Computed values

When thermal ALD of Mo on Mo(110) from MoOCl3, then B2H6 (doses: 10 Pa for 2 s then 100 Pa for 10 s, with 5 s purges) is calculated with a mean-field microkinetic model on optB88-vdW//rev-vdW-DF2 (worse than guessing on published processes) (remark: this model missed its lab check; self-limited growth), the net growth per cycle (GPC) of Mo at 400 °C is 19 atoms/nm².

When thermal-mode ALD of MoSi₂, step 1 MoF₅, step 2 SiH₂I₂, on the Si-terminated tetragonal MoSi₂(112) growth surface (doses: 10 Pa for 2 s then 100 Pa for 10 s, with 5 s purges) is calculated with a mean-field microkinetic model on RPBE//rev-vdW-DF2 (worse than guessing on published processes) (remark: this model missed its lab check; growth from the precursor alone may be false; saturation is unsure, as dense layers rebuild the surface; no growth of MoSi2; that may be false, as this functional puts deposition too far uphill; not yet steady), the net growth per cycle (GPC) of Mo at 200 °C is 0.00 atoms/nm², the net growth per cycle (GPC) of Si at 200 °C is -0.026 atoms/nm², the net growth per cycle (GPC) of Mo at 300 °C is -0.017 atoms/nm² and the net growth per cycle (GPC) of Si at 300 °C is -0.034 atoms/nm².

When the thermal ALD cycle Mo(C₆H₆)₂ → purge → Si₂H₆ → purge for Mo₃Si on the Si-terminated (110) surface of Mo₃Si (doses: 10 Pa for 2 s then 100 Pa for 10 s, with 5 s purges) is calculated with a mean-field microkinetic model on rev-vdW-DF2 (worse than guessing on published processes) (remark: this model missed its lab check; the model has no sink for the precursor's carbon, so any that stays limits growth; no growth of Mo3Si, with solid SiC favoured; that may be false, as this functional puts deposition too far uphill), the net growth per cycle (GPC) of Mo at 300 °C is 0.00 atoms/nm² and the net growth per cycle (GPC) of Si at 300 °C is 0.00 atoms/nm².